DFT results

compound; space group; case; method; remark; result
zircon-type ZrSiO4; -; aluminum-for-silicon substitution next to an oxygen vacancy, charge +1, atom: O with 1 Al at 1.72 Å and 2 Zr at 2.04 to 2.28 Å, 1.7 Å from the defect; r²SCAN ΔSCF; such values missed their lab check; "core-level O 1s binding-energy shift (relative to the perfect crystal) -0.84 eV; initial-state part of the O 1s shift (relative to the perfect crystal) -0.63 eV; final-state (screening) part of the O 1s shift (relative to the perfect crystal) -0.21 eV"
amorphous InGaO_x (In/Ga = 2/1); -; "O atom (of a hydroxyl; neighbours In at 2.16 Å (which has 6 O), In at 2.27 Å (6 O), In at 2.32 Å (6 O); H at 0.991 Å; 0.99 Å from the defect) at interstitial H (charge -1; as a hydroxyl; nearest metals In at 2.5 Å, In at 2.7 Å, In at 2.7 Å, In at 2.7 Å and In at 2.8 Å)"; LAK ΔSCF on r²SCAN geometries; "a learned potential made the glass; metals trap two of the electrons, and in HSE06 such forms are almost never as stable as charge +1; includes a lasting rearrangement of the glass; without the cell's charged background, about 0.2 eV higher per unit of positive charge"; core-level O 1s binding-energy shift (relative to its element's mean in the defect-free film) 1.37 eV
amorphous HfO2 on amorphous InGa3Zn2O8; -; "O atom (bonded to 1 N at 1.49 Å, 1 Ga at 1.91 Å and 1 Zn at 2.19 Å; bonded to the added N; 6.0 Å into the amorphous InGa3Zn2O8 from the other interface) at an O vacancy with added N (charge +1; 6.7 Å into the amorphous InGa3Zn2O8 from the interface) in a stack"; r²SCAN ΔSCF on HSE06 geometries; "atoms' shifts narrowly missed their lab check; one small model of the interface; includes a wider rearrangement of the stack"; core-level O 1s binding-energy shift (relative to the mean line inside the amorphous InGa3Zn2O8 without the defect) 2.02 eV
Si4O5N2 on Si(001); -; "O atom (bonded to 1 B at 1.37 Å and 1 Si at 1.66 Å with an angle of 144°; bonded to the added B; 5.4 Å into the amorphous Si4O5N2 from the interface) at a Si dangling bond (backed by two N and one O) with B in place of the Si (charge 0; 4.0 Å into the amorphous Si4O5N2 from the interface) in a stack"; r²SCAN ΔSCF on HSE06 geometries; "atoms' shifts narrowly missed their lab check; one small model of the interface"; core-level O 1s binding-energy shift (relative to the mean line inside the amorphous Si4O5N2 without the defect) 0.34 eV
amorphous Al2O3 on amorphous In3GaZn2O8; -; "O atom (bonded to 1 H at 1.00 Å and 2 Al at 1.80 to 1.83 Å; bonded to the added H; 2.0 Å into the amorphous Al2O3 from the interface) at an O vacancy with added 2 H (charge +4; 0.3 Å into the amorphous In3GaZn2O8 from the interface) in a stack"; PBEsol ΔSCF on HSE06 geometries; "atoms' shifts narrowly missed their lab check; one small model of the interface; includes a wider rearrangement of the stack; an unsure alignment; the passivant doesn't stay bonded at the defect; a lower structure may be missing"; "core-level O 1s binding-energy shift (relative to the mean line inside the amorphous Al2O3 without the defect) 2.16 eV; initial-state part of the O 1s shift (relative to the mean line inside the amorphous Al2O3 without the defect) 1.82 eV; final-state (screening) part of the O 1s shift (relative to the mean line inside the amorphous Al2O3 without the defect) 0.34 eV"
hydroxylated monoclinic ZrO2(-111), with 4.5 bridging OH per nm²; -; O atom (bonded to C, and to Zr of the surface) of intact adsorbed MeCHO, coverage 0.75 per nm²; PBEsol ΔSCF on r²SCAN+rVV10 geometries; "not checked against measurements; a bond of the surface opens"; core-level O 1s binding-energy shift (relative to O bonded to C in gaseous MeCHO) -3.00 eV
amorphous In-Zn oxide (In:Zn = 1:5); -; "O atom (neighbours Zn at 1.91 Å (which has 3 O), Zn at 2.07 Å (4 O), Zn at 2.14 Å (4 O), In at 2.14 Å (5 O); 2.35 Å from the defect) at an O vacancy (charge +2; the missing O was bonded to 1 In and 3 Zn; nearest metals Zn at 1.7 Å, Zn at 1.9 Å, Zn at 2.5 Å, In at 2.7 Å and Zn at 3.3 Å)"; r²SCAN ΔSCF; "not checked against measurements; a learned potential made the glass; includes a lasting rearrangement of the glass; without the cell's charged background, about 0.2 eV higher per unit of positive charge"; core-level O 1s binding-energy shift (relative to its element's mean in the defect-free film) 0.76 eV
SiO2 on 4H-SiC(11-20); -; "O atom (bonded to 1 H at 0.97 Å and 2 Si at 1.79 to 1.80 Å; bonded to the added H; 0.5 Å into the amorphous SiO2 from the interface) at N on C's site with added H (charge +2; 0.5 Å into the 4H-SiC from the interface) in a stack"; PBEsol ΔSCF on HSE06 geometries; "atoms' shifts narrowly missed their lab check; one small model of the interface"; "core-level O 1s binding-energy shift (relative to the same atom without the defect) 4.10 eV; initial-state part of the O 1s shift (relative to the same atom without the defect) 3.80 eV; final-state (screening) part of the O 1s shift (relative to the same atom without the defect) 0.30 eV"
Al2O3 on As-terminated In0.5Ga0.5As(001); -; "O atom (bonded to 3 Al at 1.72 to 1.93 Å; 4.1 Å from the defect's centre; 3.3 Å into the amorphous Al2O3 from the interface) at an O vacancy (charge 0; 2.8 Å into the amorphous Al2O3 from the interface) in a stack"; HSE06 ΔSCF; "atoms' shifts narrowly missed their lab check; one small model of the interface; the alloy is an ordered stand-in"; core-level O 1s binding-energy shift (relative to the mean line inside the amorphous Al2O3 without the defect) -0.34 eV
bare In0.5Ga0.5As(110); -; O atom (bonded to 2 O) of intact adsorbed O3, coverage 0.69 per nm²; HSE06 ΔSCF on r²SCAN+rVV10 geometries; "not checked against measurements; the alloy is an ordered stand-in; at best metastable, as a reacted form is lower; less sure, as electrons probably drifted into a level that the hole pulls down"; core-level O 1s binding-energy shift (relative to O bonded to 2 O in gaseous O3) -9.35 eV
amorphous InGaO_x (In/Ga = 1/5); -; "O atom (neighbours Ga at 1.78 Å (which has 4 O), Ga at 1.86 Å (5 O); 2.41 Å from the defect) at an O vacancy (charge +2; the missing O was bonded to 3 Ga; nearest metals Ga at 1.9 Å, Ga at 2.2 Å, Ga at 2.8 Å, Ga at 3.0 Å and Ga at 3.3 Å)"; LAK ΔSCF on r²SCAN geometries; "not checked against measurements; a learned potential made the glass; includes a lasting rearrangement of the glass; without the cell's charged background, about 0.2 eV higher per unit of positive charge"; core-level O 1s binding-energy shift (relative to its element's mean in the defect-free film) -1.08 eV
amorphous InGaO_x (In/Ga = 1/2); -; O atom (neighbours Ga at 1.84 Å (which has 4 O), Ga at 1.84 Å (4 O), Ga at 1.89 Å (5 O)), quenched, defect-free, sample ID 3; r²SCAN ΔSCF; "not checked against measurements; a learned potential made the glass"; core-level O 1s binding-energy shift (relative to its element's mean in the defect-free film) 1.11 eV
amorphous multicomponent oxide with In, Ga and Zn cations in a mole ratio of 2:3:1; -; "O atom (of a hydroxyl; neighbours Ga at 1.89 Å (which has 4 O), Ga at 2.11 Å (5 O); H at 0.971 Å; 0.97 Å from the defect) at interstitial H (charge +1; as a hydroxyl; nearest metals Ga at 2.4 Å, Ga at 2.5 Å, Ga at 3.2 Å, Ga at 3.2 Å and In at 3.5 Å)"; LAK ΔSCF on r²SCAN geometries; "a learned potential made the glass; includes a lasting rearrangement of the glass; without the cell's charged background, about 0.2 eV higher per unit of positive charge"; core-level O 1s binding-energy shift (relative to its element's mean in the defect-free film) 1.92 eV
monoclinic HfO2(010) between TiN(001) electrodes; -; "O atom (bonded to 1 Al at 1.77 Å, 1 Hf at 1.99 Å and 1 Ti at 2.04 Å; bonded to the added Al; 2.0 Å into the monoclinic HfO2(010) from the electrode's outer plane) at Al on Hf's site (3.3 Å into the monoclinic HfO2(010) from the electrode's outer plane) in a stack"; PBEsol ΔSCF on r²SCAN geometries; "atoms' shifts narrowly missed their lab check; one small model of the interface; the stack has a lower, rebuilt form"; "core-level O 1s binding-energy shift (relative to the same atom without the defect) -0.26 eV; initial-state part of the O 1s shift (relative to the same atom without the defect) -0.41 eV; final-state (screening) part of the O 1s shift (relative to the same atom without the defect) 0.15 eV"
ordered Hf0.5Zr0.5O2; Pc; nitrogen-for-oxygen substitution next to a tungsten-for-hafnium substitution, polar orthorhombic phase, Hf and Zr in alternate (001) planes, charge +3, on the O site with 2 Hf at 2.04 to 2.13 Å and 1 Zr at 2.17 Å, atom: O with 1 N at 1.47 Å, 1 Hf at 2.20 Å, 1 W at 2.22 Å and 1 Zr at 2.41 Å, 1.5 Å from the defect; PBEsol ΔSCF on r²SCAN geometries; such values missed their lab check; "core-level O 1s binding-energy shift (relative to the same site in the perfect crystal) 2.98 eV; core-level O 1s binding-energy shift (relative to the mean over O's sites in the perfect crystal) 2.75 eV"
bilayer of a-Al2O3 on top of a-SiO2; -; "O atom (bonded to 3 Al at 1.78 to 1.94 Å; 3.5 Å from the defect's centre; 3.7 Å into the amorphous Al2O3 from the other interface) at an O vacancy (charge 0; 4.4 Å into the amorphous Al2O3 from the interface) in a stack"; r²SCAN ΔSCF on HSE06 geometries; "atoms' shifts narrowly missed their lab check; one small model of the interface; includes a wider rearrangement of the stack; atoms move off their sites"; core-level O 1s binding-energy shift (relative to the mean line inside the amorphous Al2O3 without the defect) 0.23 eV
zircon-type HfSiO4; -; silicon-on-hafnium antisite next to a titanium-for-hafnium substitution, charge 0, atom: O with 2 Si at 1.65 to 1.72 Å and 1 Ti at 2.69 Å, 1.7 Å from the defect; HSE06 ΔSCF on r²SCAN geometries; such values missed their lab check; core-level O 1s binding-energy shift (relative to the perfect crystal) 0.41 eV
amorphous Hf0.5Zr0.5O2 on amorphous SiO2; -; "O atom (bonded to 2 Zr at 2.02 to 2.06 Å and 1 Hf at 2.20 Å; 2.0 Å from the defect's centre; 3.5 Å into the amorphous Hf0.5Zr0.5O2 from the interface) at an O vacancy (charge 0; 2.7 Å into the amorphous Hf0.5Zr0.5O2 from the interface) in a stack"; HSE06 ΔSCF; "atoms' shifts narrowly missed their lab check; one small model of the interface"; core-level O 1s binding-energy shift (relative to the same atom without the defect) 0.16 eV
glassy In2O3; -; O atom (neighbours In at 2.00 Å (which has 5 O), In at 2.07 Å (5 O), In at 2.12 Å (5 O)), quenched, defect-free, sample ID 5; LAK ΔSCF on r²SCAN geometries; "not checked against measurements; a learned potential made the glass"; core-level O 1s binding-energy shift (relative to its element's mean in the defect-free film) -0.06 eV
α-cristobalite SiO2(101) surface with 4.9 single silanol groups per nm²; -; "O atom (in C3H9O4Si; bonded to O and Si) of the adsorbed product of the step O-SiHMe(OEt)* + O3 → O-SiH(OEt)(OOOMe)* (earlier: SiHMe(OEt)2 binds at O-H and loses OEt as EtOH), adsorbed at an areal density of 0.61/nm²"; PBEsol ΔSCF on r²SCAN+rVV10 geometries; "not checked against measurements; the product may have lower forms; less sure, as electrons probably drifted into a level that the hole pulls down"; core-level O 1s binding-energy shift (relative to O bonded to O in gaseous O3) -3.48 eV
SiO2/relaxed Si0.25Ge0.75(001); -; "O atom (bonded to 2 Si at 1.61 to 1.65 Å with an angle of 135°; 3.4 Å from the defect's centre; 1.4 Å into the amorphous SiO2 from the interface) at a Ge dangling bond (backed by two Si and one Ge) (charge -1; 0.7 Å into the Si0.25Ge0.75 from the interface) in a stack"; r²SCAN ΔSCF on HSE06 geometries; "atoms' shifts narrowly missed their lab check; one small model of the interface; the alloy is an ordered stand-in"; core-level O 1s binding-energy shift (relative to the mean line inside the amorphous SiO2 without the defect) -1.36 eV
amorphous InGaO_x (In/Ga = 1/1); -; "O atom (neighbours Ga at 1.96 Å (which has 5 O), In at 2.11 Å (6 O), In at 2.19 Å (6 O), In at 2.27 Å (5 O); 2.09 Å from the defect) at an O vacancy (charge 0; the missing O was bonded to 2 In and 2 Ga; nearest metals Ga at 1.3 Å, In at 1.9 Å, In at 2.2 Å, Ga at 2.6 Å and Ga at 3.6 Å)"; r²SCAN ΔSCF; "not checked against measurements; a learned potential made the glass"; core-level O 1s binding-energy shift (relative to its element's mean in the defect-free film) -0.24 eV
bilayer of a-HfO2 on top of a-Al2O3; -; "O atom (bonded to 4 Hf at 2.06 to 2.50 Å; 2.6 Å from the defect's centre; 4.3 Å into the amorphous HfO2 from the interface) at an O vacancy (charge 0; 5.1 Å into the amorphous HfO2 from the interface) in a stack"; PBEsol ΔSCF on HSE06 geometries; "atoms' shifts narrowly missed their lab check; one small model of the interface"; "core-level O 1s binding-energy shift (relative to the same atom without the defect) 0.03 eV; initial-state part of the O 1s shift (relative to the same atom without the defect) 0.12 eV; final-state (screening) part of the O 1s shift (relative to the same atom without the defect) -0.09 eV"
amorphous multicomponent oxide with In, Ga and Zn cations in a mole ratio of 1:3:2; -; hydroxyl's O at interstitial H (charge +1); LAK ΔSCF on r²SCAN geometries; "a learned potential made the glass; without the cell's charged background, about 0.2 eV higher per unit of positive charge; some sites include a lasting rearrangement of the glass"; "core-level O 1s binding-energy shift (relative to its element's mean in the defect-free film, mean over the 6 sites where it's bonded to 1 In and 1 Ga) 1.52 eV; core-level O 1s binding-energy shift (relative to its element's mean in the defect-free film, mean over the 4 sites where it's bonded to 1 In, 1 Ga and 1 Zn) 1.72 eV; core-level O 1s binding-energy shift (relative to its element's mean in the defect-free film, mean over the 3 sites where it's bonded to 1 In and 1 Zn) 0.99 eV; core-level O 1s binding-energy shift (relative to its element's mean in the defect-free film, mean over the 5 sites where it's bonded to 1 In and 2 Zn) 1.51 eV"